Calculated properties

Crystal & Space group & Theory & Result \\
\hline
MoTl$_{2}$RbCl$_{8}$ & P2/m & r2SCAN+U+rVV10 shifted to the HSE06 gap & static index of refraction (electronic only) 2.69; ε$_{inf}$ 7.26; refractive index n (λ = 589 nm) 2.01; optical anisotropy Δn in the long-wavelength limit 1.028; birefringence Δn at 589 nm 1.406; photon energy at which the direct absorption coefficient reaches 1 μm⁻¹ 0.72 eV \\
C$_{8}$H$_{4}$Br$_{2}$O$_{2}$ & C2/c & r2SCAN+rVV10 shifted to the HSE06 gap & static index of refraction (electronic only) 1.81; ε$_{inf}$ 3.26; refractive index n (λ = 589 nm) 1.85; optical anisotropy Δn in the long-wavelength limit 0.346; birefringence Δn at 589 nm 0.382; Abbe number V$_{d}$ 29 \\
ordered Rb$_{0.5}$K$_{0.5}$BiS$_{2}$ & C2 & r2SCAN shifted to the HSE06 gap with spin–orbit coupling & static index of refraction (electronic only) 2.47; ε$_{inf}$ 6.12; refractive index n (λ = 589 nm) 2.87; optical anisotropy Δn in the long-wavelength limit 0.482; birefringence Δn at 589 nm 0.801; photon energy at which the direct absorption coefficient reaches 1 μm⁻¹ 2.17 eV \\
Cu$_{2}$BiLaO$_{2}$Se$_{2}$ & P4mm & r2SCAN shifted to the HSE06 gap & static index of refraction (electronic only) 3.01; ε$_{inf}$ 9.05; refractive index n (λ = 589 nm) 3.25; optical anisotropy Δn in the long-wavelength limit 0.177; birefringence Δn at 589 nm 0.018; photon energy at which the direct absorption coefficient reaches 1 μm⁻¹ 1.06 eV \\
orthorhombic indium vanadate & - & r2SCAN shifted to the HSE06 gap & static index of refraction (electronic only) 2.00; ε$_{inf}$ 4.00; refractive index n (λ = 589 nm) 2.05; optical anisotropy Δn in the long-wavelength limit 0.089; birefringence Δn at 589 nm 0.090; Abbe number V$_{d}$ 27 \\
gallium monoiodide & I4/mmm & r2SCAN+rVV10 shifted to the HSE06 gap & static index of refraction (electronic only) 2.82; ε$_{inf}$ 7.93; refractive index n (λ = 589 nm) 3.34; optical anisotropy Δn in the long-wavelength limit 0.055; birefringence Δn at 589 nm 0.360; photon energy at which the direct absorption coefficient reaches 1 μm⁻¹ 2.17 eV \\
C12H36Br2P4Tc & I-42m & r2SCAN+rVV10 shifted to the HSE06 gap & static index of refraction (electronic only) 1.77; ε$_{inf}$ 3.12; refractive index n (λ = 589 nm) 1.80; optical anisotropy Δn in the long-wavelength limit 0.014; birefringence Δn at 589 nm 0.018; photon energy at which the direct absorption coefficient reaches 1 μm⁻¹ 2.86 eV \\
C$_{6}$H$_{14}$N$_{4}$O$_{2}$ & C2/c & r2SCAN+rVV10 shifted to the HSE06 gap & static index of refraction (electronic only) 1.62; ε$_{inf}$ 2.64; refractive index n (λ = 589 nm) 1.64; optical anisotropy Δn in the long-wavelength limit 0.132; birefringence Δn at 589 nm 0.138; Abbe number V$_{d}$ 56 \\